{"formula": "BNiPbSiTi5", "sg": "Pm, No. 6", "xc": "MACE-MPA-0 (machine-learned potential)", "formation energy per atom [eV per atom]": -0.43}
{"formula": "GeSb2SeTe3", "sg": "R3m", "xc": "rev-vdW-DF2", "formation energy per atom [eV per atom]": -0.16}
{"formula": "Cd2HfO6Zr", "sg": "R3, No. 146", "xc": "DFT (LDA)", "formation energy per atom [eV per atom]": -2.98}
{"formula": "La3Pb7", "sg": "Cmmm, No. 65", "xc": "PBE+D3(BJ)", "remark": "doubtful: it includes the strain energy of another functional's geometry", "formation energy per atom [eV per atom]": -0.53}
{"formula": "Cl4Ti", "sg": "C2/c, No. 15", "xc": "DFT-r2SCAN", "remark": "doubtful: it includes the strain energy of another functional's geometry", "formation energy per atom [eV per atom]": -1.80}
{"formula": "α-quartz GeO2", "xc": "DFT (LDA)", "formation energy per atom [eV per atom]": -1.90, "experiment": "formation enthalpy -132.6 kcal/mol, or -1.917 eV/atom (hexagonal)"}
{"formula": "ThCr2Si2-type Ir2LaSi2", "xc": "vdW-DF-cx", "remark": "doubtful: it includes the strain energy of another functional's geometry", "formation energy per atom [eV per atom]": -1.04}
{"formula": "In4Se3S", "sg": "C2/m", "xc": "PET-OMAD-S+D3(BJ) (machine-learned potential)", "formation energy per atom [eV per atom]": -0.46}
{"formula": "HfPtTe4", "sg": "C2/m", "xc": "PBE+D3(BJ)", "formation energy per atom [eV per atom]": -0.46}
{"formula": "Pt3SSe5", "sg": "P31m, No. 157", "xc": "PET-OMat-S+D3(BJ) (machine-learned potential)", "formation energy per atom [eV per atom]": -0.41}
{"formula": "Li4O4W", "sg": "I4/m, No. 87", "xc": "DFT-PBEsol", "formation energy per atom [eV per atom]": -1.99}
{"formula": "MgO3Sn", "sg": "R32, No. 155", "xc": "PBE+D3(BJ)", "remark": "doubtful: it includes the strain energy of another functional's geometry", "formation energy per atom [eV per atom]": -2.01}
{"formula": "GeHfO8SiSn", "sg": "Pmmm, No. 47", "xc": "DFT-PBE", "formation energy per atom [eV per atom]": -2.17}
{"formula": "As3Hg2I", "sg": "C2/c, No. 15", "xc": "PET-OMat-S (machine-learned potential)", "formation energy per atom [eV per atom]": -0.09}
{"formula": "GeMg2N4Si", "sg": "Pc, No. 7", "xc": "optB88-vdW", "formation energy per atom [eV per atom]": -1.16}
{"formula": "S5Sc6Se3Te", "case": "2D sheet", "xc": "PET-OMAD-S+D3(BJ) (machine-learned potential)", "formation energy per atom [eV per atom]": -1.73}